Computed values

Q: What does RPBE//r²SCAN+rVV10 give for the reaction Sc(NH3)* + NH3(g) → Sc(NH3)2* at a top Sc atom (originally bonded to 5 F) on ScF3(100) at its fivefold site (1.62 nm² cell) (remark: not checked against measurements; a state may be metastable)?
A: The ΔE_rxn for the ligand-uptake step is 0.20 eV.

Task: estimate the scalar-relativistic r²SCAN result for a neutral Ag atom interacting with a neutral Au atom in vacuum (lowest electronic state found, positive if the Au end is positive).
Answer: electric dipole moment μ(r = 0.9 Å) 1.49 D, electric dipole moment μ(r = 1 Å) 0.50 D, electric dipole moment μ(r = 1.1 Å) 0.07 D, electric dipole moment μ(r = 1.2 Å) 0.16 D, electric dipole moment μ(r = 1.3 Å) 1.61 D and electric dipole moment μ(r = 1.4 Å) 1.13 D

Q: What does optB88-vdW//rev-vdW-DF2 give for the cleavage of surface-bound SiBr into bromine and silicon adatoms on the Si-terminated (111) face of TiSi2 in the C54 structure (remark: the same calculation in rev-vdW-DF2 missed its lab check)?
A: The activation energy from the adsorbed reactant is 0.22 eV.

Q: What does r²SCAN + Kubo-Greenwood on PBEsol geometries give for O atoms randomly occupying interstitial sites in Al (Fm-3m, No. 225) (2.9 per 100 lattice sites, atoms at rest, averaged over directions) (remark: not checked against measurements)?
A: The residual resistivity ρ_0 is 9.2 μΩ-cm and the residual resistivity per unit defect concentration is 3.2 μΩ cm per % of sites.